DFT results

HSEsol gives the (10-10) surface of AuBi (P63/mmc) (7.9 Å film) a theoretical energy gap of 0.00 eV.
r²SCAN gives Si replacing In (site 1 of 2) in Cu₂ZnIn₂S₅ (#1) (1/8 substitution) a ΔE_sub of 1.52 eV.
AM05 predicts that Ta₂Ni₃Zn(101̄0) (#194) (8.4 Å slab) has a work function φ of 4.01 eV.
HSEsol predicts that ThPo₂Br₂(001) (#12) (13.5 Å slab) (remark: doubtful: this k-mesh is coarse for a metal) has an electron affinity χ of 5.05 eV.
PBEsol+DMFT predicts that ScCoH₃ (#63) has a maximum long-time d-shell magnetic moment in the paramagnetic phase of 0.223 Bohr magnetons, an instantaneous d-shell moment (maximum over sites) of 1.367 Bohr magnetons and a quasi-particle mass in units of the bare band mass of 1.396.
r²SCAN gives Cs₂VOF₅(100) (#107) (12.4 Å slab) an electron affinity χ of 4.90 eV.
PET-MAD-S 1.6 (machine-learned potential) predicts that Nb₂VMo₅ (#139) has a second-order elastic constant C44 of 64.14 GPa and a Poisson's ratio from the Hill-averaged bulk and shear moduli of 0.284.
r²SCAN predicts that the (010) surface of RhCoCuAl3 (Amm2) (8.3 Å film) has a density of states within about 0.2 eV of the Fermi energy of 0.382 states/eV per atom.